DFT results

| compound | case | theory | remark | result |
|---|---|---|---|---|
| the reaction Al(CH3CH(CH2)CH3)2(Cp)* → Al(CH3CH(CH2)CH3)(Cp)* + CH3CH(CH2)CH3* on Al/Ru-terminated RuAl(110) | - | RPBE//rev-vdW-DF2 | this method puts whole depositions too far uphill; an adsorbate's ring lies on the surface, and has nearly left its metal | ΔE of reaction with adsorbates at infinite separation -0.41 eV |
| the reaction CH3OH* → CH2OH* + H* on Ru(0001) precovered with 5.9 C2H5 per nm² | 1.02 nm² cell | r2SCAN+rVV10//rev-vdW-DF2 | not checked against measurements | ΔE of reaction with adsorbates at infinite separation 0.09 eV |
| surface reaction CHCHCHCHCHCH* + O* ⟶ CHCHCHCCHCH* + OH* on the Rh(100) slab | - | rev-vdW-DF2 | not checked against measurements | ΔE of reaction with adsorbates at infinite separation -0.06 eV |
| a-Si3N4 surface at coverages of 4.3 nm⁻² for NH2 and 4.3 nm⁻² for NH | etch step (*N)2(*NH)Si(NH2) + HF(g) + H2O(g) → (*N)2(*NH)SiF + H2O(g) + NH3(g) (HF replacing NH2, with H2O as the proton's relay), at the Si atom initially coordinated to four N atoms at 1.71, 1.71, 1.81 and 1.85 Å, breaking the 1.71 Å bond, 1.16 nm² supercell | RPBE//r2SCAN+rVV10 | not checked against measurements; its edge-sharing tetrahedra may be unusually reactive; one patch of a glass that a learned potential made; one site of one small amorphous model; the surface is metastable, as it has a lower form | overall reaction energy (isolated reactants to isolated products) -1.11 eV; reaction energy before product desorption (relative to isolated reactants) -1.43 eV; desorption energy E_des of both gas-phase products 0.32 eV |
| reaction cyclo[CH(SiH2)CHCHCHCH]* → (Cp)* + SiH2* on Si-terminated Mo5Si3(110) | - | RPBE//rev-vdW-DF2 | not checked against measurements | ΔE of reaction with adsorbates at infinite separation 0.53 eV |
| F-terminated α-quartz SiO2(0001) (9.7 F/nm²) | etch step (*O)SiF3 + CHF3(g) → *OCHF2 + SiF4(g) (CHF3 breaking the last Si-O back bond; once the site has reacted with 1 HF), lateral cell size: 1.44 nm² | HSE06-D3(BJ)//r2SCAN+rVV10 | not checked against measurements | overall reaction energy (isolated reactants to isolated products) 0.15 eV |
| hydroxylated m-HfO2(-111) with 2.3 terminal and 2.3 bridging OH groups per nm² | reaction O-H* + NiCp2 → O-Ni(C5H5)* + CpH (first ligand exchange), 1.31 nm² simulation cell | ωB97M-V//r2SCAN+rVV10 | not checked against measurements; a structure isn't fully relaxed | reaction energy ΔE, separated reactants → separated products 0.25 eV; desorption energy of the gaseous product 0.60 eV |
| HfHNF(ads) → HfNF(ads) + H(ads) on HfN(100) with mixed Hf/N termination | - | RPBE//rev-vdW-DF2 | this method puts whole depositions too far uphill | ΔE of reaction with adsorbates at infinite separation 0.48 eV |
| H-covered 4H-SiC(11-20) | reaction Cl(g) + H* → HCl(g) (abstraction by a radical) at a surface Si atom, 1.07 nm² cell | r2SCAN+rVV10 | not checked against measurements; other bonds change too | reaction energy ΔE, separated reactants → separated products -0.70 eV; energy of the adsorbed products relative to the separated reactants, before desorption -1.12 eV; desorption energy of the gaseous product 0.42 eV |
| AlH(CH3)2* → AlH(CH3)* + CH3* step on a mixed Al/Sc-terminated Al3Sc(111) slab carrying 8.6 co-adsorbed Br per nm² | periodic surface cell of 1.16 square nanometres | rev-vdW-DF2 | this method puts whole depositions too far uphill; an adsorbed state may be short-lived | ΔE of reaction with adsorbates at infinite separation 0.62 eV |
| otherwise bare Si(001) 2×1 surface whose outermost layer is Ge | reaction BCl* → B* + Cl* (decomposition of an adsorbed fragment; the group's Cl moves to a surface Ge atom that is two bonds from its site) bridging the two atoms of one dimer (Ge and Ge), computational cell spanning 2.36 nm^2 | r2SCAN+rVV10 | not checked against measurements; the reference surface isn't in its lowest form | reaction energy (to the product, at the best site found) 0.24 eV |
| Cu(CH3C(O)CHC(CH2)O)* ⟶ Cu* + CH3C(O)CHC(CH2)O* over the mixed Al/Cu termination of θ-phase CuAl2(101) | - | RPBE//rev-vdW-DF2 | this method puts whole depositions too far uphill | ΔE of reaction with adsorbates at infinite separation -0.31 eV |
| SiBrCl2* → SiBrCl* + Cl* on the Mo/Si-terminated (110) surface of tetragonal MoSi2 | - | optB88-vdW//rev-vdW-DF2 | not checked against measurements | ΔE of reaction with adsorbates at infinite separation -0.11 eV |
| conversion of surface-bound BH3 to surface-bound BH2 and one H adatom on Mo(321) with acac preadsorbed at an areal density of 1.8 nm⁻² | 1.67 nm² cell, acac: acetylacetonate | rev-vdW-DF2 | not checked against measurements; the layer has a lower arrangement that the search missed | ΔE of reaction with adsorbates at infinite separation -0.71 eV |
| amorphous Si2N2O with 1.7 NH2, 3.4 OH and 3.4 NH per nm² | etch step (*N)(*O)2Si(NH2) + HF(g) → (*O)2SiF(NH2) + *NH (HF breaking the Si-N back bond, with a neighbouring group of the surface as the proton's relay), at the Si that starts bonded to O at 1.63, O at 1.64, N at 1.71 and N at 1.72 Å, whose 1.72 Å bond breaks, 1.18 nm² cell | r2SCAN+rVV10 | not checked against measurements; its edge-sharing tetrahedra may be unusually reactive; one patch of a glass that a learned potential made; one site of one small amorphous model; the surface is metastable, as it has a lower form | reaction energy ΔEr (product relative to isolated reactants) -0.56 eV |
| Si(100)-(2×1), with one H on each dimer atom | etch step (*Si)2(*SiH)SiH + OH(g) → (*Si)2(*SiH)Si• + H2O(g) (OH• taking H), 1.18 nm² cell | RPBE//r2SCAN+rVV10 | not checked against measurements | overall reaction energy (isolated reactants to isolated products) -1.85 eV; reaction energy before product desorption (relative to isolated reactants) -1.77 eV; desorption energy of the gas-phase product -0.08 eV |
| elementary step CH3CHCH2* + * → CH2CHCH2* + H* on NiAl(100) with Al termination | - | RPBE//rev-vdW-DF2 | not checked against measurements | ΔE of reaction with adsorbates at infinite separation -0.16 eV |
| CH3C(CH3)NCCHN(ads) → CH3C(CH2)NCCHN(ads) + H(ads) on CoSi2(110) with mixed Co/Si termination | - | r2SCAN+rVV10//rev-vdW-DF2 | not checked against measurements | ΔE of reaction with adsorbates at infinite separation 0.14 eV |
| Y2Si2O7 with an amorphous structure | reaction Si-O + NH3 → Si-NH2 + H-O of one molecule with one Si-O bond, one scissile bond (1.61 Å, chosen for a low TS), attacked Si center bound to 4 O, leaving-group O to 1 Si and 2 Y at 88° and 141° to the scissile bond | r2SCAN on r2SCAN+rVV10 geometries | the same calculation in r2SCAN+rVV10 missed its lab check on reaction energies; a learned potential made the glass; other bonds change too; the search is unsure in glasses with a metal; the attacked bond doesn't fully break | energy of reaction from the separated gas molecule and glass, negative when energetically favored 0.37 eV |
| reaction Ir(EtCp)(cod)* → Ir(cod)* + (EtCp)* on Ir(100) | cod: 1,5-cyclooctadiene | rev-vdW-DF2 | this method puts whole depositions too far uphill | ΔE of reaction with adsorbates at infinite separation -3.97 eV |
| La2Si2O7 with an amorphous structure | reaction La-O + H2S → La-SH + H-O of one molecule with one La-O bond, minimum over the sampled bonds of this type | r2SCAN+rVV10 | this method missed its lab check on reaction energies; a learned potential made the glass; the search is unsure in glasses with a metal; the attacked bond doesn't fully break | energy of reaction from the separated gas molecule and glass, negative when energetically favored -1.21 eV |
| reaction Ni(dmap)* → Ni* + dmap* on Al-terminated Ni2Al3(10-11) | dmap: 1-dimethylamino-2-propoxide | RPBE//rev-vdW-DF2 | this method puts whole depositions too far uphill | ΔE of reaction with adsorbates at infinite separation 0.25 eV |
| NiSi(010) surface step SiCl3F(ad) → SiCl2F(ad) + Cl(ad) (Ni/Si-terminated, cell edges b < a < c) | - | r2SCAN+rVV10//rev-vdW-DF2 | not checked against measurements | ΔE of reaction with adsorbates at infinite separation -1.34 eV |
| SiH2I2* → SiH2I* + I* over Ni-terminated δ-phase Ni2Si(100) (setting b < a < c) carrying 22.9 Ni atoms nm⁻² | periodic surface cell of 1.05 square nanometres | RPBE//rev-vdW-DF2 | not checked against measurements; it may split as it lands; an adsorbed state may be short-lived | ΔE of reaction with adsorbates at infinite separation -2.31 eV |
| clean InN(0001) 2x2, In adatom model | reaction Zn(C2H5)2(g) → ZnC2H5* + C2H5* (dissociative adsorption; ZnC2H5 goes to the In rest atom and C2H5 to the In adatom) at an adatom and the nearest rest atom (bare In and bare In), 1.30 nm² simulation cell | rev-vdW-DF2//r2SCAN+rVV10 | not checked against measurements; its electronic state is in doubt | ΔE_rxn from the separated reactants to the product -1.35 eV |
| H-transfer step from adsorbed NHN to the Pt(111) surface, NHN* → N2* + H* | - | RPBE//rev-vdW-DF2 | not checked against measurements | ΔE of reaction with adsorbates at infinite separation -1.13 eV |
| dissociation of adsorbed SiH3Cl into adsorbed SiH3 and Cl on the F-covered, Si-terminated Mo3Si(110) surface (17.7 F nm⁻²) | periodic surface cell of 1.35 square nanometres | r2SCAN+rVV10//rev-vdW-DF2 | not checked against measurements; the surface itself rearranges; the layer rearranges into a higher form than its reference, and a lower one may exist | ΔE of reaction with adsorbates at infinite separation 2.56 eV |
| the reaction Al(C2H5)2F* → Al(C2H5)F* + C2H5* on Al-terminated D023-ZrAl3(110) | - | rev-vdW-DF2 | this method puts whole depositions too far uphill | ΔE of reaction with adsorbates at infinite separation -0.06 eV |
| β-ZrF4 (100) surface | ligand transfer F* + SiBr4 → Br* + SiFBr3, which hands Br to a top Zr atom (originally bonded to 6 F), in-plane supercell area: 1.54 nm2 | ωB97M-V//r2SCAN+rVV10 | not checked against measurements; the product has a lower form | overall reaction energy, separated reactants to separated products 0.08 eV; product desorption energy 0.80 eV |
| reaction Ta(Cp)* → Ta(cyclo[CCHCHCHCH])* + H* on Si-terminated TaSi2(10-12) precovered with 11.8 Si per nm² | periodic surface cell of 1.53 square nanometres | optB88-vdW//rev-vdW-DF2 | this method puts whole depositions too far uphill | ΔE of reaction with adsorbates at infinite separation 0.22 eV |
| reaction CH3NC* → CH3N* + C* on Sc/Si-terminated ScSi(010) (axes c < a < b) | - | optB88-vdW//rev-vdW-DF2 | not checked against measurements | ΔE of reaction with adsorbates at infinite separation 0.54 eV |
| SiHBr3* → SiBr3* + H* step on ZrSi2(021) with Si termination and axes c < a < b | - | rev-vdW-DF2 | not checked against measurements | ΔE of reaction with adsorbates at infinite separation -1.35 eV |